Q: What does r2SCAN+rVV10 give for the reaction N-H* + SnCl4 → N-SnCl3* + HCl (first ligand exchange) on NH2/NH-terminated β-Si3N4(0001) (6.0 and 6.0 nm⁻², respectively) (1.50 nm² supercell)?
A: The change in zero-point energy from the adsorbed initial state to the transition state is 0.00 eV, the ZPE(TS) − ZPE(separated reactants) is 0.02 eV, the ZPE correction to E_ads (before reaction) is 0.02 eV and the ΔE_ZPE of reaction, separated products minus separated reactants is -0.13 eV.

Q: What does r2SCAN+rVV10 give for the ligand transfer O* + TiF4 → O-TiF3* + F*, which hands F to a top Sn atom (originally bonded to 5 O) on (110) face of rutile SnO2 without adsorbates (1.29 nm² surface cell) (remark: sensitive to the slab's thickness; the saddle may be that of another motion)?
A: The ZPE(TS) − ZPE(adsorbed state) is -0.01 eV and the zero-point vibrational energy correction to the TS energy, with separated reactants as the zero of energy is 0.03 eV.

Q: What does r2SCAN+rVV10 give for the reaction O-Cu(dmap)* + H2O → O-Cu(OH)* + Hdmap (co-reactant's ligand exchange; following O-H* + Cu(dmap)2 → O-Cu(dmap)* + Hdmap; the grafted Cu is bonded to one O and one OH of the surface; dmap = 1-dimethylamino-2-propoxo) on hydroxylated α-cristobalite SiO2(101) with 4.9 single silanols per nm² (1.63 nm² surface cell) (remark: the reference surface relaxed to a lower form)?
A: The change in activation energy on including ZPE, with the adsorbed state as the initial state is -0.07 eV, the ZPE correction to the apparent activation barrier, measured from the separated reactants is 0.05 eV, the ΔZPE_ads before reaction is 0.13 eV and the ZPE contribution to the overall reaction energy, with reactants and products both at infinite separation is 0.05 eV.

Q: What does r2SCAN+rVV10 give for the reaction CH3* → CH2* + H* (decomposition of an adsorbed fragment; the group's H moves to a surface As atom that is bonded to its site, and its C atom bonds to a surface In atom that is two bonds from its site) at two bonded surface atoms (In-CH3 and As-H) on InAs (110) surface, otherwise clean (1.57 nm² surface cell)?
A: The ZPE contribution to the activation energy is -0.19 eV and the zero-point correction to ΔE_rxn is -0.10 eV.

Q: What does r2SCAN+rVV10 give for the reaction O-H* + Sn(tBu)(NMe2)3 → O-Sn(tBu)(NMe2)2* + HNMe2 (first ligand exchange) on bixbyite In2O3(111) ALD starting surface with 3.4 bridging hydroxyls (OH) per nm² (1.78 nm² surface cell)?
A: The change in activation energy on including ZPE, with the adsorbed state as the initial state is -0.07 eV, the ZPE correction to the apparent activation barrier, measured from the separated reactants is -0.06 eV, the ΔZPE_ads before reaction is 0.02 eV and the ZPE contribution to the overall reaction energy, with reactants and products both at infinite separation is 0.06 eV.

Q: What does r2SCAN+rVV10 give for the ligand transfer F* + CCl4 → Cl* + CFCl3, which hands Cl to a top Hf atom (originally bonded to 5 F and 3 O) on m-HfO2(-111) fluorinated to 18.3 F per nm² (1.31 nm² surface cell) (remark: the starting site has a lower form; the surface is metastable, as it has a lower form)?
A: The ZPE(TS) − ZPE(adsorbed state) is -0.01 eV, the zero-point vibrational energy correction to the TS energy, with separated reactants as the zero of energy is 0.01 eV and the zero-point energy correction to the pre-reaction adsorption energy is 0.02 eV.

Task: estimate the r2SCAN+rVV10 result for the reaction O-H* + FeCp2 → O-Fe(C5H5)* + CpH (first ligand exchange) on hydroxylated α-Al2O3(0001), with 15.3 bridging OH per nm² (1.37 nm² cell) (remark: its electronic state is in doubt).
Answer: change in activation energy on including ZPE, with the adsorbed state as the initial state -0.23 eV and ZPE correction to the apparent activation barrier, measured from the separated reactants -0.21 eV

Task: estimate the r2SCAN+rVV10 result for the reaction CH3* + H* → CH4(g) (recombinative desorption) at two top atoms that face each other across a trough (Al-CH3 and As-H) on (110) surface of AlAs, otherwise clean (1.36 nm² supercell).
Answer: ΔZPE of the activation barrier -0.05 eV and ΔZPE of the reaction to the separated products 0.06 eV

Task: estimate the r2SCAN+rVV10 result for the etch step CH3Cl(g) → CH3 (on 1 Al) + Cl (on 1 Al and 2 Ni) (CH3Cl breaking its C-Cl bond) on bare NiAl(110) (0.92 nm² cell).
Answer: ZPE(TS) − ZPE(adsorbed state) -0.10 eV, zero-point vibrational energy correction to the TS energy, with separated reactants as the zero of energy -0.08 eV, zero-point energy correction to the pre-reaction adsorption energy 0.02 eV and ΔZPE of reaction (separated reactants → product) -0.05 eV

Q: What does r2SCAN+rVV10 give for the reaction N-H* + Si2Cl6 → N-Si(SiCl3)Cl2* + HCl (first ligand exchange; SiCl3 = trichlorosilyl) on AlN(10-10) slab whose top Al atoms each carry one NH2 and whose top N atoms each carry one H (0.93 nm² supercell) (remark: the saddle may be that of another motion)?
A: The change in zero-point energy from the adsorbed initial state to the transition state is -0.04 eV and the ZPE(TS) − ZPE(separated reactants) is 0.04 eV.

Task: estimate the r2SCAN+rVV10 result for the reaction O-H* + O-Y(MeCp)2* → (O)2Y(MeCp)* + MeCpH (later ligand exchange; following O-H* + Y(MeCp)3 → O-Y(MeCp)2* + MeCpH; the grafted Y is bonded to one O and one OH of the surface) on Y2O3(111) (bixbyite, hydroxylated, 3.1 bridging OH per nm²) (1.94 nm² supercell).
Answer: zero-point correction to the activation barrier (from the start of the path) -0.09 eV

Q: What does r2SCAN+rVV10 give for the reaction N-H* + Ti(NMe2)4 → N-Ti(NMe2)3* + HNMe2 (first ligand exchange) on GaN(10-10) slab whose top Ga atoms each carry one NH2 and whose top N atoms each carry one H (0.99 nm² supercell)?
A: The change in zero-point energy from the adsorbed initial state to the transition state is -0.11 eV, the ZPE(TS) − ZPE(separated reactants) is -0.09 eV, the ZPE correction to E_ads (before reaction) is 0.02 eV and the ΔE_ZPE of reaction, separated products minus separated reactants is 0.00 eV.

Task: estimate the r2SCAN+rVV10 result for the etch step (*Si)3Si• + PF5(g) → (*Si)3SiF + PF4(g) (the dangling bond taking F from PF5) on Si(111), with one F on each top Si atom (1.15 nm² cell).
Answer: ZPE(TS) − ZPE(adsorbed state) -0.04 eV

Q: What does r2SCAN+rVV10 give for the etch step *RuF3 + *F → RuF4(g) (the Ru is an adatom, and takes F from the terrace) on RuAl(110) bearing 4.0 F per nm² on the terrace (1.00 nm² surface cell) (remark: r2SCAN+rVV10's magnetism here may be an artefact)?
A: The zero-point-energy contribution to the activation barrier is -0.03 eV.

Q: What does r2SCAN+rVV10 give for the etch step (*NH)2(*O)Si(OH) + HF(g) → (*NH)2SiF(OH) + *OH (HF breaking the Si-O back bond) on amorphous Si2N2O with NH2, OH and NH surface densities of 1.7, 3.4 and 3.4 nm⁻², respectively (1.18 nm² slab cell, reaction at the Si with starting bonds of 1.62 and 1.66 Å to O and 1.70 and 1.73 Å to N, of which the 1.66 Å one is cleaved) (remark: one patch of a glass that a learned potential made; one site of one small amorphous model; the surface is metastable, as it has a lower form)?
A: The ΔE_ZPE, adsorbed reactant to TS is 0.02 eV, the change in zero-point energy from the separated reactants to the transition state is 0.07 eV and the ZPE correction to E_ads (before reaction) is 0.05 eV.

Q: What does r2SCAN+rVV10 give for the etch step (*C)2(*CH)CH + NF2(g) → (*C)2(*CH)C• + NHF2(g) (NF2• taking H) on H-terminated diamond(100)-(2×1), one H per dimer atom (1.01 nm² surface cell)?
A: The ΔE_ZPE, adsorbed reactant to TS is -0.08 eV, the change in zero-point energy from the separated reactants to the transition state is -0.07 eV, the ZPE correction to E_ads (before reaction) is 0.01 eV and the zero-point vibrational energy (ZPVE) correction to the reaction energy, with reactants and products at infinite separation is 0.03 eV.